Calculated properties

MnPt7Si2 in I4/mmm (-3% uniaxial strain along [001], other dimensions held) was studied in GGA-PBEsol, where its calculated bandgap energy equals 0.00 eV.